Calculations on bis(cyclopentadienyl)dimethylhafnium adsorbed on a full inhibitor layer of (dimethylamino)trimethylsilane (bound by SiMe3(NMe2) → SiC5H14N* + ½ H2; 1.9 per nm²) on bare Ru(0001) (1.57 nm² cell) with transition-state theory on optB88-vdW//r²SCAN+rVV10 (remark: not checked against measurements; with estimated vibrations) yield a Arrhenius activation energy of molecular desorption (250 °C) of 0.65 eV, a log10 of the rate constant of molecular desorption in s⁻¹ (150 °C) of 10.1, a log10 of the rate constant of molecular desorption in s⁻¹ (250 °C) of 11.6 and a log10 of the rate constant of molecular desorption in s⁻¹ (350 °C) of 12.5.

With transition-state theory on optB88-vdW//r²SCAN+rVV10, we obtain for triisobutylaluminium adsorbed on a full inhibitor layer of (dimethylamino)trimethylsilane (bound by SiMe3(NMe2) → SiC5H14N* + ½ H2; 2.0 per nm²), less one molecule per cell, on bare Mo(110) (1.54 nm² cell) (remark: not checked against measurements; with estimated vibrations) a Arrhenius activation energy of molecular desorption (250 °C) of 2.22 eV, a log10 of the rate constant of molecular desorption in s⁻¹ (150 °C) of -5.8, a log10 of the rate constant of molecular desorption in s⁻¹ (250 °C) of -0.8 and a log10 of the rate constant of molecular desorption in s⁻¹ (350 °C) of 2.7.

Calculations on Mo(C6H6)2 adsorbed on amorphous MoO3 with 4.1 OH per nm² (a model of molybdenum's native oxide) (1.46 nm² cell) with transition-state theory on HSE06-D3(BJ)//r²SCAN+rVV10 (remark: not checked against measurements; a structure isn't fully relaxed; one patch of a glass that a learned potential made) yield a Arrhenius activation energy of molecular desorption (250 °C) of 2.04 eV, a log10 of the rate constant of molecular desorption in s⁻¹ (150 °C) of -6.7, a log10 of the rate constant of molecular desorption in s⁻¹ (250 °C) of -2.1, a log10 of the rate constant of molecular desorption in s⁻¹ (350 °C) of 1.1 and a log10 of the rate constant of molecular desorption in s⁻¹ (450 °C) of 3.3.

Calculations on WOCl4 adsorbed on a full inhibitor layer of aniline (bound by aniline → C6H6N* + ½ H2; 4.5 per nm²) on bare (100) face of TiN (1.78 nm² cell) with transition-state theory on rev-vdW-DF2//r²SCAN+rVV10 (remark: not checked against measurements; the adsorbed precursor is ionized, so this holds only at about one per cell; with estimated vibrations) yield a Arrhenius activation energy of molecular desorption (400 °C) of 0.64 eV, a log10 of the rate constant of molecular desorption in s⁻¹ (250 °C) of 10.5, a log10 of the rate constant of molecular desorption in s⁻¹ (400 °C) of 11.9 and a log10 of the rate constant of molecular desorption in s⁻¹ (550 °C) of 12.8.

Calculations on HfCl4 adsorbed on a full inhibitor layer of trimethoxy(propyl)silane (bound by Si(nPr)(OMe)3 + H* → SiC5H13O2* + CH4O; 2.0 per nm²), less one molecule per cell, on W native oxide, modeled as a-WO3 with 4.1 OH/nm² (1.46 nm² cell) with transition-state theory on ωB97M-V//r²SCAN+rVV10 (remark: not checked against measurements; one patch of a glass that a learned potential made; with estimated vibrations) yield a Arrhenius activation energy of molecular desorption (250 °C) of 1.74 eV, a log10 of the rate constant of molecular desorption in s⁻¹ (150 °C) of -3.0, a log10 of the rate constant of molecular desorption in s⁻¹ (250 °C) of 1.0 and a log10 of the rate constant of molecular desorption in s⁻¹ (350 °C) of 3.7.

Calculations on tris(methylcyclopentadienyl)yttrium adsorbed on a full inhibitor layer of (dimethylamino)trimethylsilane (bound by SiMe3(NMe2) → SiC5H14N* + ½ H2; 2.0 per nm²) on pristine W(110) (1.48 nm² cell) with transition-state theory on optB88-vdW//r²SCAN+rVV10 (remark: not checked against measurements; with estimated vibrations) yield a Arrhenius activation energy of molecular desorption (250 °C) of 1.17 eV, a log10 of the rate constant of molecular desorption in s⁻¹ (150 °C) of 5.9, a log10 of the rate constant of molecular desorption in s⁻¹ (250 °C) of 8.6 and a log10 of the rate constant of molecular desorption in s⁻¹ (350 °C) of 10.4.

With transition-state theory on HSE06-D3(BJ)//r²SCAN+rVV10, we obtain for MoCl5 adsorbed on a full inhibitor layer of bis(dimethylamino)dimethylsilane (bound by SiMe2(NMe2)2 + H* → SiC4H12N* + C2H7N; 1.7 per nm²), less one molecule per cell, on amorphous HfO2 with 6.7 OH per nm² (1.19 nm² cell) (remark: not checked against measurements; its electronic state is in doubt; one patch of a glass that a learned potential made; with estimated vibrations) a Arrhenius activation energy of molecular desorption (400 °C) of 1.05 eV, a log10 of the rate constant of molecular desorption in s⁻¹ (250 °C) of 8.9, a log10 of the rate constant of molecular desorption in s⁻¹ (400 °C) of 11.2 and a log10 of the rate constant of molecular desorption in s⁻¹ (550 °C) of 12.6.

Calculations on MoCl5 adsorbed on a full inhibitor layer of butanethiol (bound by BuSH → C4H9S* + ½ H2; 5.6 per nm²), less one molecule per cell, on pristine Cu(110) (1.08 nm² cell) with transition-state theory on r²SCAN+rVV10 (remark: not checked against measurements; it binds more strongly between the inhibitors; the adsorbed precursor is ionized, so this holds only at about one per cell; with estimated vibrations) yield a Arrhenius activation energy of molecular desorption (400 °C) of 1.47 eV, a log10 of the prefactor of molecular desorption in s⁻¹ (400 °C) of 16.8, a log10 of the rate constant of molecular desorption in s⁻¹ (250 °C) of 2.6, a log10 of the rate constant of molecular desorption in s⁻¹ (400 °C) of 5.8 and a log10 of the rate constant of molecular desorption in s⁻¹ (550 °C) of 7.8.

Calculations on dicarbonyl(cyclopentadienyl)(ethyl)ruthenium adsorbed on a full inhibitor layer of bis(dimethylamino)dimethylsilane (bound by SiMe2(NMe2)2 + H* → SiC4H12N* + C2H7N; 2.1 per nm²) on amorphous SiO2 with 4.1 OH per nm² (1.45 nm² cell) with transition-state theory on ωB97M-V//r²SCAN+rVV10 (remark: not checked against measurements; one patch of a glass that a learned potential made; the slab has a lower form; with estimated vibrations) yield a Arrhenius activation energy of molecular desorption (250 °C) of 0.72 eV, a log10 of the rate constant of molecular desorption in s⁻¹ (150 °C) of 9.3, a log10 of the rate constant of molecular desorption in s⁻¹ (250 °C) of 11.0 and a log10 of the rate constant of molecular desorption in s⁻¹ (350 °C) of 12.1.

With transition-state theory on r²SCAN+rVV10, we obtain for MoO2Cl2 adsorbed on a full inhibitor layer of trimethoxy(phenyl)silane (bound by SiPh(OMe)3 + H* → SiC8H11O2* + CH4O; 1.8 per nm²), less one molecule per cell, on amorphous Al2O3 with 7.2 OH per nm² (1.11 nm² cell) (remark: not checked against measurements; one patch of a glass that a learned potential made; the slab has a lower form; with estimated vibrations) a Arrhenius activation energy of molecular desorption (400 °C) of 1.39 eV, a log10 of the prefactor of molecular desorption in s⁻¹ (400 °C) of 17.8, a log10 of the rate constant of molecular desorption in s⁻¹ (250 °C) of 4.4, a log10 of the rate constant of molecular desorption in s⁻¹ (400 °C) of 7.4 and a log10 of the rate constant of molecular desorption in s⁻¹ (550 °C) of 9.3.